{"compound": "amorphous InGaZnO4 of low density (5.24 g/cm³)", "system": "In atom (bonded to 4 O; 3.17 Å from the defect) at an O vacancy holding one H (charge -1; as H on metal; the missing O was bonded to 1 In, 2 Ga and 1 Zn; nearest metals Zn at 1.6 Å, In at 2.0 Å, Ga at 2.3 Å, In at 3.2 Å and Ga at 3.4 Å)", "method": "LAK on r2SCAN geometries", "remark": "such values missed their lab check, which had only other elements; a learned potential made the glass; it may ionize in a larger cell; metals trap two of the electrons, and in HSE06 such forms are almost never as stable as charge +1", "quadrupole coupling C_Q of ¹¹⁵In [MHz]": 238}
{"compound": "amorphous In-Ga-Zn oxide (In:Ga:Zn = 2:2:1)", "system": "Ga atom (bonded to 5 O at 1.86 to 2.11 Å), defect-free, quenched sample 3", "method": "r²SCAN", "remark": "such values missed their lab check; a learned potential made the glass", "quadrupole coupling C_Q of ⁷¹Ga [MHz]": 19.1, "field-gradient asymmetry η": 0.42}
{"compound": "CF₂ adsorbate on hydroxylated hexagonal wurtzite ZnO(10-10) with surface densities of 3.0 nm⁻² terminal OH, 3.0 nm⁻² bridging OH and 3.0 nm⁻² H₂O", "system": "adsorbed as the whole molecule, 0.75 per square nanometre", "method": "RPBE-D3//r2SCAN+rVV10", "remark": "not checked against measurements; at best metastable, as a reacted form is lower in r2SCAN+rVV10; a bond of the surface opens", "adsorption energy (negative if bound) [eV]": -1.43}
{"compound": "Si-terminated NbSi₂(10-12) slab with B substituted at one Si site 4.1 Å below the surface", "method": "r2SCAN+rVV10 on rescaled rev-vdW-DF2 geometries", "remark": "the same calculation in rev-vdW-DF2 missed its lab check on pure metals", "substitution energy (B taken from gaseous BH3 minus 3/2 H2, Si returned to solid Si) [eV]": 0.73}
{"compound": "O on N's site in a stack of amorphous HfO2 between TiN(111) electrodes with 5.2 more O per nm²", "system": "3.6 Å inside the electrode from interface 1, at a site bonded to 6 Ti, 8.6×10¹³ per cm²", "method": "GGA-PBEsol", "remark": "one site in one model; not checked against measurements", "formation energy at the electrode's Fermi level (against O2 molecules and N2 molecules) [eV]": -1.73}
{"compound": "Pt(111) with adsorbed OH", "method": "rev-vdW-DF2", "shortest bond from adsorbate O to surface Pt [Å]": 2.15, "O-H bond length within the adsorbate [Å]": 0.98}
{"compound": "gas-phase reaction Co(EtCp)2 → Co + [CH3][CH2][C]1[CH][CH][CH][CH]1[CH]1[CH][CH][CH][C]1[CH2][CH3]", "method": "rev-vdW-DF2//PBE0-D3(BJ)", "remark": "not checked against measurements; a ground state's spin is unsure", "reaction enthalpy at 298 K [kJ/mol]": 502.5}
{"compound": "wz-AlN with a cation-site In concentration of 16.7%", "system": "0 GPa, Al₄₀In₈N₄₈ quasirandom supercell, single configuration", "method": "HSE", "longitudinal sound speed along c at open circuit [km/s]": 9.59}